compound  symmetry  case  functional  remark  phonon mean free path ℓ at which the normalised accumulated κ is 50% [nm]
ZnInGaO4  R3m  vacancy on In's site, ordered model, charge -3, no free-carrier scattering, 1e20 defects/cm³, 300 K, relaxation-time approximation  HSE06 (partly with r²SCAN force constants) + T-matrix and Boltzmann transport  the same calculation in r2SCAN missed its lab check on dopants that give free carriers; the defect's scattering is probably a little low; the real, disordered material conducts heat much less well; a lower structure may have been missed; this charge state may not be the stable one  180